DFT results

[r2SCAN meta-GGA] Mo5Ge3 (I4/mcm): rms displacement along one axis at 298 K (Mo) = 0.062 Å, rms displacement along one axis at 298 K (Ge) = 0.065 Å
[r2SCAN+rVV10] CsBa2Br5 (P21/c): rms displacement along one axis at 298 K (Cs) = 0.165 Å, rms displacement along one axis at 298 K (Ba) = 0.134 Å, rms displacement along one axis at 298 K (Br) = 0.152 Å